DFT results

Crystal  Symmetry  Functional  Formation energy [eV/atom]  experiment
KCN  Imm2  r²SCAN  -0.4  KCN (Fm-3m): formation enthalpy -28.1 kcal/mol (298 K)
KIn2Sn2  I4/mmm  r²SCAN  -0.2  -
LaGaN2  I-42d  r²SCAN+rVV10  -1.0  -
InGaS2  R3m  r²SCAN+rVV10  -0.7  -
malayaite (CaSnSiO5)  -  HSE  -2.6  -
hexagonal BaTiS3  P6_3/mmc, No. 194  HSE  -1.9  -
rhombohedral Cs3PO4  R3m, No. 160  GGA-PBEsol  -2.2  Cs3PO4 (Pnma): formation enthalpy -1909 kJ/mol (298 K)
Tl2PbS2  R-3m  optB86b-vdW  -0.5  -
tetragonal SnI2  I4_1/amd, No. 141  r²SCAN+rVV10  -0.5  SnI2 (C2/m): formation enthalpy -143.9 kJ/mol (298 K)
LiBeB2  Cmcm  r²SCAN+rVV10  0.0  -
hexagonal ZrTa3P4  P-6m2, No. 187  r²SCAN  -1.1  -
ScOF  R-3m  r²SCAN  -4.0  -